Q: What does MACE-MPA-0 (machine-learned potential) give for ScLu2TaO7 (Cmcm) (remark: without LO-TO splitting)?
A: The maximum zone-center phonon frequency (no LO-TO splitting) is 901 cm^-1.

Q: What does DFT (PBEsol) give for LiPtPd2 (P4/mmm) (remark: without LO-TO splitting)?
A: The maximum zone-center phonon frequency (no LO-TO splitting) is 374 cm^-1.

Q: What does SevenNet-l3i5 (machine-learned potential) give for Ni2RhAl5 (P2) (remark: without LO-TO splitting)?
A: The maximum zone-center phonon frequency (no LO-TO splitting) is 473 cm^-1.

Task: estimate the PET-MAD-S 1.6 (machine-learned potential) result for Ag5Si (Amm2) (remark: without LO-TO splitting).
Answer: maximum zone-center phonon frequency (no LO-TO splitting) 191 cm^-1

Task: estimate the PET-OMat-S (machine-learned potential) result for Cd3SbCl3 (Pm-3m) (remark: without LO-TO splitting).
Answer: maximum zone-center phonon frequency (no LO-TO splitting) 147 cm^-1

Task: estimate the PET-MAD-S 1.6+D3(BJ) (machine-learned potential) result for C18H10Cl2N2O4 (P21/c) (P = 4 GPa) (remark: without LO-TO splitting).
Answer: maximum zone-center phonon frequency (no LO-TO splitting) 3280 cm^-1

Task: estimate the MACE-MPA-0 (machine-learned potential) result for MnAl6Si2 (P-62m) (remark: without LO-TO splitting).
Answer: maximum zone-center phonon frequency (no LO-TO splitting) 324 cm^-1

Task: estimate the DFT (PBEsol) result for SrMnF6 (P312) (remark: without LO-TO splitting).
Answer: maximum zone-center phonon frequency (no LO-TO splitting) 610 cm^-1

Q: What does SevenNet-0 (machine-learned potential) give for WPtNi2Al4 (R3m) (remark: without LO-TO splitting)?
A: The maximum zone-center phonon frequency (no LO-TO splitting) is 311 cm^-1.

Q: What does SevenNet-0 (machine-learned potential) give for TiRuAs2O8 (Amm2) (remark: without LO-TO splitting)?
A: The maximum zone-center phonon frequency (no LO-TO splitting) is 846 cm^-1.

Q: What does DFT (PBEsol) give for FrKNaAs (P-3m1) (remark: without LO-TO splitting)?
A: The maximum zone-center phonon frequency (no LO-TO splitting) is 167 cm^-1.

Task: estimate the vdW-DF2 result for TiTcPdAl (F-43m) (remark: without LO-TO splitting).
Answer: maximum zone-center phonon frequency (no LO-TO splitting) 275 cm^-1